ReSeS in C2/c, (001) surface; r2SCAN+rVV10; surface formation energy: 0.2 J m-2